Si0.5Ge0.5(100)-(2×1), with one Cl on each dimer atom, etch step (*Ge)2(*GeCl)SiCl + Cl2(g) → (*Ge)(*GeCl)SiCl2 + *GeCl (Cl2 breaking the Si-Ge back bond), at the Si that starts bonded to Cl at 2.04, Ge at 2.38, Ge at 2.39 and Ge at 2.46 Å, whose 2.39 Å bond breaks, 1.22 nm² cell
functional: r2SCAN+rVV10
remark: one random arrangement of the alloy
zero-point correction to the reaction energy (from the separated reactants to the product): 0.04 eV